Calculated properties

crystal; symmetry; system; theory; remark; result
metathesis reaction AlHCl2 + BH3 → AlH2Cl + BH2Cl in the gas phase; -; -; ωB97M-V//ωB97X-D3(BJ); not checked against measurements; "heat of reaction ΔH at 298 K 57.9 kJ/mol; ΔG_rxn (100 °C, 1 bar) 53.9 kJ/mol; ΔG_rxn (200 °C, 1 bar) 52.9 kJ/mol; ΔG_rxn (300 °C, 1 bar) 51.9 kJ/mol; ΔG_rxn (400 °C, 1 bar) 50.9 kJ/mol"
amorphous In-Zn-O with In:Zn = 2:1; -; "H atom (of a hydroxyl; nearest O at 0.993 and 1.74 Å; its O has In at 2.23 Å (which has 5 O), In at 2.25 Å (5 O), In at 2.29 Å (6 O)) at interstitial H (charge +1; as a hydroxyl; nearest metals Zn at 2.3 Å, In at 2.6 Å, In at 2.7 Å, In at 2.8 Å and In at 3.0 Å)"; LAK on r2SCAN geometries; "such values missed their lab check, which had only other elements; a learned potential made the glass"; "nuclear quadrupole coupling constant C_Q of ²H 0.208 MHz; EFG asymmetry parameter η 0.06"
heavily cadmium-doped GaSb (F-43m, 1.1×10²¹ dopant atoms/cm³ on 6.25% of the gallium sites); -; periodic array of neutral dopants, at the undoped r2SCAN+rVV10 lattice, no spin-orbit coupling; LAK on r2SCAN geometries; not checked against measurements; number of free holes contributed by each dopant atom 1
CuAu-ordered Ga0.5Al0.5As; -; Rh dopant on an Al site (RhAl), an ordered alloy, in the growth that favours it most, with chemical potentials relative to the elements of -1.3 eV for Rh and -1.03 eV for Al; r2SCAN with HSE06 band edges; "the defect may not keep this charge in a larger cell; not checked against measurements"; formation energy in the -3 charge state with the Fermi level at the valence band maximum 7.83 eV
gaseous GaMe(NMe2); -; name: (dimethylamido)(methyl)gallium; binary-encounter-Bethe (BEB) theory on G0W0 levels//ωB97X-D3(BJ); not checked against measurements; electron energy E_max at peak ionization cross section 72 eV
α-cristobalite SiO2(101) surface with 4.9 single silanol groups per nm²; -; "band of the symmetric Si-C stretch of CH3 bonded to Si (mixed with the symmetric Si-O stretch of O bonded to two Si; one mode per cell) at the reacting site before the step O-SiMe3* + ZrCp(NMe2)3 → O-Zr(C5H5)(NMe2)2* + SiMe3(NMe2) (earlier: SiMe3(NMe2) binds at O-H and loses NMe2 as HNMe2), 1.6 nm² cell"; PBEsol; "not checked against measurements; less sure, as it couples to atoms that were held"; IR band intensity per simulation cell (electric field along the surface normal) 5.6 km/mol
cuprite Cu2O; -; Mg dopant on a Cu site (MgCu), net spin 1 μB at charge 0 and 0 μB at charge -1, in a metastable form at charge 0; HISS; such values missed their lab check; "Eem^vert (e⁻ capture, initial q = 0) 0.44 eV; vertical optical ionization energy, electron to the conduction band, initial charge state -1 0.97 eV; vertical emission energy for radiative capture of a hole by the defect in charge state -1 1.89 eV; vertical valence-band-to-defect transition energy, initial charge 0 2.41 eV"
hexagonal La2O3; -; vacancy–Ge complex (VO–GeLa), charge +1, on the O site with 4 La at 2.37 to 2.45 Å; r2SCAN; such values missed their lab check; "ΔEB(O 1s) w.r.t. perfect bulk (initial-state approx., 1 atom, 2.2 Å from defect center) 0.60 eV; initial-state O 1s BE shift vs. the perfect crystal (avg. of 2 atoms, 2.7 Å from defect center) 0.56 eV; initial-state O 1s BE shift vs. the perfect crystal (avg. of 2 atoms, 3.2 Å from defect center) -0.21 eV; initial-state O 1s BE shift vs. the perfect crystal (avg. of 2 atoms, 3.3 Å from defect center) 0.21 eV; ΔEB(O 1s) w.r.t. perfect bulk (initial-state approx., 1 atom, 3.6 Å from defect center) 0.26 eV; ΔEB(O 1s) w.r.t. perfect bulk (initial-state approx., 1 atom, 4.4 Å from defect center) -0.22 eV"
reaction Co(EtCp)2* → Co(EtCp)* + (EtCp)* on Co(0001); -; -; r2SCAN+rVV10//rev-vdW-DF2; "the same calculation in rev-vdW-DF2 missed its lab check; its magnetic state may differ from rev-vdW-DF2's; the path may rise further; only an estimate, as no saddle converged"; "activation energy from the adsorbed reactant 1.43 eV; apparent activation barrier, referenced to the gas-phase reactant -0.41 eV"
alpha-GaN; -; Be–Fe complex (Be_i–Fe_Ga), charge 0, Cs symmetry, atom: the defect's Be, with 2 N, 1 Fe and 1 Ga as neighbours; r2SCAN; -; "on-site force constant along the stiffest axis (all other atoms fixed) 23.4 eV/Å²; on-site force constant along the intermediate principal axis (all other atoms fixed) 15.2 eV/Å²; self-force constant along the softest principal axis with the rest of the lattice frozen 4.14 eV/Å²"
clean m-ZrO2(-111); -; reaction Ti(OiPr)4 → Ti(OiPr)3* + OiPr* (dissociative adsorption), 1.33 nm² cell; r2SCAN+rVV10; -; "product bond length r(Ti–O) for the newly formed bond 2.13 Å; product bond length r(O–Zr) for the newly formed bond 1.98 Å"
β-Si3N4; P63/m; P on Si's site next to Ti on Si's site, charge -2, spin 1/2, about C1 symmetry, nucleus: Si with 4 N at 1.68 to 1.75 Å, 3.1 Å from the atom with the most spin, the lower in isotropic coupling's size of 2 such; HSE06; the isotropic part lacks core polarization; "²⁹Si HFC Axx (principal value of smallest magnitude) -18.3 MHz; ²⁹Si hyperfine parameter A2 (principal values ordered by magnitude) -19.2 MHz; ²⁹Si principal hyperfine coupling constant of largest magnitude -20.2 MHz"
amorphous In-Zn-O with In:Zn = 1:2; -; Zn atom (bonded to 4 O at 1.89 to 2.07 Å), defect-free, quenched sample 6; HSE06 on r2SCAN geometries; "such values missed their lab check; a learned potential made the glass"; QCC C_Q for Zn-67 28.1 MHz
elementary step Rh(C2H4)2(acac)* → Rh(C2H4)2* + acac* over the Rh(100) slab; -; acac: acetylacetonate; RPBE//rev-vdW-DF2; this method puts whole depositions too far uphill; ΔE of reaction with adsorbates at infinite separation -0.92 eV
P4mm PbTiO3(001) ferroelectric capacitor with NbO2-terminated SrNbO3(001) top and bottom electrodes in short circuit; -; 17 cation planes thick, ending in PbO, cubic perovskite SrNbO3 strained to fit the film, started as one domain, polarity named as it started, at the interface that the polarization points away from; r2SCAN+rVV10; "not checked against measurements; the film split into two opposed domains, so its polarization and field are only means; the relaxation didn't fully converge"; "area-normalised count of contacts from film oxygen to electrode niobium 6.6 per nm²; minimum O(film)–Nb(electrode) interatomic distance d_min 1.87 Å; mean contact distance d(O_film–Nb_electrode) 1.87 Å; area-normalised count of contacts from film lead to electrode niobium 26.6 per nm²; minimum Pb(film)–Nb(electrode) interatomic distance d_min 3.69 Å; mean contact distance d(Pb_film–Nb_electrode) 3.69 Å"
hexafluorobutadiene adsorbed on bare bixbyite Y2O3(111); -; coverage 0.52 per nm², intact; rev-vdW-DF2//r2SCAN+rVV10; "not checked against measurements; at best metastable, as a reacted form is lower in r2SCAN+rVV10"; adsorbate binding energy Eb (more negative = stronger binding) -2.51 eV